Calculated properties

| Crystal | System | Functional | Remark | Result |
|---|---|---|---|---|
| clean Si(111)-2×2 with adatoms | reaction H2O(g) → OH* + H* (dissociative adsorption; OH goes to the Si adatom and H to the Si rest atom) at an adatom and the nearest rest atom (bare Si and bare Si), 1.54 nm² surface cell | transition-state theory on HSE06-D3(BJ)//r2SCAN+rVV10 | r2SCAN+rVV10 missed its lab check on barriers | log10 of the first-order rate constant in s⁻¹ for barrier crossing from the adsorbed state at 800 °C 11.0 |
| silanol-terminated SiO₂(101) in the α-cristobalite structure, α_OH = 4.9 OH/nm² (single silanols only) | reaction In-O-H* + HfCl4 → In-O-HfCl3* + HCl (next cycle's ligand exchange; following O-H* + InMe3 → O-InMe2* + CH4 and then O-InMe2* + H2O → O-InMe(OH)* + CH4 and then O-InMe(OH)* + H2O → O-In(OH)2* + CH4; the grafted In is bonded to one O and one OH of the surface), surface cell area 1.63 nm² | transition-state theory on RPBE//r2SCAN+rVV10 | r2SCAN+rVV10 missed its lab check on barriers; the products lie above the transition state | log₁₀ of the first-order rate constant for reaction from the adsorbed state, in s⁻¹, at 100 °C -0.7; log₁₀ of the first-order rate constant for reaction from the adsorbed state, in s⁻¹, at 200 °C 2.3; log₁₀ of the first-order rate constant for reaction from the adsorbed state, in s⁻¹, at 300 °C 4.3; log₁₀ of the first-order rate constant for reaction from the adsorbed state, in s⁻¹, at 400 °C 5.7 |
| otherwise bare Si(001)-2×1 with a single-atomic-layer Ge termination | reaction Si2H5* → SiH2* + SiH3* (decomposition of an adsorbed fragment; the group's SiH3 moves to a surface Ge atom that is three or more bonds from its site, and its Si atom bonds to a surface Ge atom that is two bonds from its site) at the two atoms of one dimer (Ge-Si2H5 and Ge-H), surface cell area 2.36 nm² | transition-state theory on rev-vdW-DF2//r2SCAN+rVV10 | r2SCAN+rVV10 missed its lab check on barriers; a lower path may exist; a state with two lone dangling bonds may have a lower, spin-polarized form | log10 of the rate constant in s⁻¹ at 400 °C -3.0; log10 of the rate constant in s⁻¹ at 600 °C 0.6; log10 of the rate constant in s⁻¹ at 800 °C 2.8; log10 of the rate constant in s⁻¹ at 1000 °C 4.4 |